Simulation summary

crystal	space group	case	method	remark	Seebeck coefficient at room temperature and a carrier concentration of 1e+18 cm⁻³ [uV/K]	Seebeck coefficient at room temperature and a carrier concentration of 1e+19 cm⁻³ [uV/K]	Seebeck coefficient at room temperature and a carrier concentration of 1e+20 cm⁻³ [uV/K]	Seebeck coefficient at room temperature and a carrier concentration of 1e+21 cm⁻³ [uV/K]
Ca₃Al₃TaSi₂O₁₄ (calcium tantalum aluminum silicate)	P321	p-type conduction	r2SCAN + SOC	The holes are so heavy that they may hop rather than move in bands, which the calculation assumes	752	554	359	175